{"compound": "GdYFe2O6", "space_group": "Pmc21", "system": "(010) surface", "method": "r2SCAN", "surface energy [J/m²]": 1.38}
{"compound": "Na2Ba4C12H7", "space_group": "P3m1, No. 156", "method": "r2SCAN+rVV10", "elongation of the equilibrium shape": 1, "flatness of the equilibrium shape": 2.75, "share of the equilibrium shape on its main form of face [%]": 57, "mean surface energy of the equilibrium shape [J/m²]": 0.89, "formation energy of a 5 nm particle [eV per atom]": -0.166, "sphericity of the equilibrium shape": 0.78}
{"compound": "Gd8Si4O19", "space_group": "P1, No. 1", "system": "neutral silicon vacancy, Si-rich", "method": "r2SCAN", "formation energy [eV]": 0.37}
{"compound": "BePtBr6", "space_group": "P-1", "method": "r2SCAN", "shear modulus [GPa]": 4, "Young's modulus [GPa]": 10}